formula & space group & system & theory & remark & highest power factor over relaxation time (300 K) [×10¹⁰ W/(m K² s)] & highest power factor over relaxation time (600 K) [×10¹⁰ W/(m K² s)] & highest power factor over relaxation time (900 K) [×10¹⁰ W/(m K² s)] \\
\hline
CdSnSb$_2$ (cadmium tin antimonide) & I-42d & hole transport & r²SCAN with spin–orbit coupling & The undoped crystal's own electrons and holes change the coefficient by 10 μV/K or more up to 10¹⁹ per cm³ at 300 K, up to 10¹⁹ at 600 K and up to 10²⁰ at 900 K, and the second set's often at heavier doping and lower temperature too. Those values, of which some even have their sign reversed, hang on the gap, and on giving electrons and holes the same relaxation time. r2SCAN usually makes a gap too narrow & 3.5 & 14 & 29 \\